{"formula": "TlCdI3", "sg": "#62", "xc": "r2SCAN+rVV10", "Cd–I nearest-neighbor distance [angstrom]": 2.88, "Tl–I nearest-neighbor distance [angstrom]": 3.54}
{"formula": "PdAu2O4", "sg": "P4/ncc", "xc": "r²SCAN", "Pd–O nearest-neighbor distance [angstrom]": 1.99, "Au–O nearest-neighbor distance [angstrom]": 2.02}
{"formula": "GaZr4S8", "sg": "#216", "xc": "r²SCAN", "Ga–S nearest-neighbor distance [angstrom]": 2.33, "Zr–S nearest-neighbor distance [angstrom]": 2.54}
{"formula": "P4S3", "sg": "#62", "xc": "r2SCAN+rVV10", "P–S nearest-neighbor distance [angstrom]": 2.10}
{"formula": "BaZn2AlGe", "sg": "#107", "xc": "r²SCAN", "Al–Ge nearest-neighbor distance [angstrom]": 2.63, "Zn–Al nearest-neighbor distance [angstrom]": 2.64, "Ba–Ge nearest-neighbor distance [angstrom]": 3.43}
{"formula": "Tl3Cd2MnCl9", "sg": "P-3m1", "xc": "r2SCAN+U+rVV10", "Mn–Cl nearest-neighbor distance [angstrom]": 2.49, "Cd–Cl nearest-neighbor distance [angstrom]": 2.57, "Tl–Cl nearest-neighbor distance [angstrom]": 3.57}
{"formula": "Sr2MgIrGa2", "sg": "Ibam", "xc": "r²SCAN", "Ir–Ga nearest-neighbor distance [angstrom]": 2.53, "Mg–Ga nearest-neighbor distance [angstrom]": 2.76, "Sr–Ga nearest-neighbor distance [angstrom]": 3.15}
{"formula": "Fr4USe4", "sg": "#121", "xc": "r2SCAN+rVV10", "U–Se nearest-neighbor distance [angstrom]": 2.69, "Fr–Se nearest-neighbor distance [angstrom]": 3.67}
{"formula": "MnAl2", "sg": "Pnma", "xc": "r²SCAN", "Mn–Al nearest-neighbor distance [angstrom]": 2.60}
{"formula": "LiH2SI", "sg": "Pmma", "xc": "r2SCAN+rVV10", "H–S nearest-neighbor distance [angstrom]": 1.35, "Li–S nearest-neighbor distance [angstrom]": 2.58, "H–I nearest-neighbor distance [angstrom]": 2.72}
{"formula": "CsDy(C2O4)(SO4)·H2O", "sg": "#14", "xc": "r2SCAN+rVV10", "H–O nearest-neighbor distance [angstrom]": 0.98, "C–O nearest-neighbor distance [angstrom]": 1.25, "S–O nearest-neighbor distance [angstrom]": 1.46, "Dy–O nearest-neighbor distance [angstrom]": 2.26, "Cs–O nearest-neighbor distance [angstrom]": 2.98}
{"formula": "Na5Ca2Fe3(PO4)6", "sg": "#1", "xc": "r2SCAN+U", "P–O nearest-neighbor distance [angstrom]": 1.50, "Fe–O nearest-neighbor distance [angstrom]": 1.91, "Ca–O nearest-neighbor distance [angstrom]": 2.21, "Na–O nearest-neighbor distance [angstrom]": 2.26}
{"formula": "SrZr2F10", "sg": "#15", "xc": "r²SCAN", "Zr–F nearest-neighbor distance [angstrom]": 1.98, "Sr–F nearest-neighbor distance [angstrom]": 2.48}
{"formula": "Rb2CdZn2O4", "sg": "#12", "xc": "r²SCAN", "Zn–O nearest-neighbor distance [angstrom]": 1.94, "Cd–O nearest-neighbor distance [angstrom]": 2.28, "Rb–O nearest-neighbor distance [angstrom]": 2.96}
{"formula": "Sc2ZnAl2", "sg": "#127", "xc": "r²SCAN", "Zn–Al nearest-neighbor distance [angstrom]": 2.54, "Sc–Al nearest-neighbor distance [angstrom]": 2.85}
{"formula": "Nb3Te4", "sg": "#12", "xc": "r²SCAN", "Nb–Te nearest-neighbor distance [angstrom]": 2.75}
{"formula": "FrPH", "sg": "#1", "xc": "r2SCAN+rVV10", "P–H nearest-neighbor distance [angstrom]": 1.45, "Fr–H nearest-neighbor distance [angstrom]": 3.00}
{"formula": "Ba7Fe7F34", "sg": "#12", "xc": "r2SCAN+U", "Fe–F nearest-neighbor distance [angstrom]": 1.91, "Ba–F nearest-neighbor distance [angstrom]": 2.60}
{"formula": "Ca2Fe12As7", "sg": "#6", "xc": "r²SCAN", "Fe–As nearest-neighbor distance [angstrom]": 2.35, "Ca–As nearest-neighbor distance [angstrom]": 2.86}
{"formula": "NbCu2Zn3", "sg": "#123", "xc": "r²SCAN", "Cu–Zn nearest-neighbor distance [angstrom]": 2.52, "Nb–Zn nearest-neighbor distance [angstrom]": 2.81}
{"formula": "Hf3Ti2Al", "sg": "#65", "xc": "r²SCAN", "Hf–Al nearest-neighbor distance [angstrom]": 2.95, "Hf–Ti nearest-neighbor distance [angstrom]": 2.95}
{"formula": "Rb3ErSc2S6", "sg": "#12", "xc": "r2SCAN+rVV10", "Sc–S nearest-neighbor distance [angstrom]": 2.63, "Er–S nearest-neighbor distance [angstrom]": 2.71, "Rb–S nearest-neighbor distance [angstrom]": 3.22}
{"formula": "LaHf2N3", "sg": "P-3m1", "xc": "r²SCAN", "Hf–N nearest-neighbor distance [angstrom]": 2.18, "La–N nearest-neighbor distance [angstrom]": 2.67}
{"formula": "YPd4Au2", "sg": "I4/mmm", "xc": "r²SCAN", "Au–Au nearest-neighbor distance [angstrom]": 2.72, "Pd–Pd nearest-neighbor distance [angstrom]": 2.72, "Y–Pd nearest-neighbor distance [angstrom]": 2.85}